* α-cristobalite SiO$_{2}$(101) surface with 4.9 single silanol groups per nm², band of the O-H stretch of hydrogen-bonded OH bonded to Si (one mode per cell) at the reacting site after the step O-SiMe3* + HfCl4 → O-HfCl3* + SiMe3Cl (earlier: SiMe3(NMe2) binds at O-H and loses NMe2 as HNMe2), simulation cell of 1.6 nm²: r2SCAN+rVV10 (remark: such values missed their lab check in r2SCAN+rVV10; the product may have lower forms) ω$_{harm}$ 3635 cm-1, harmonic wavenumber after deuteration (H → D) 2648 cm-1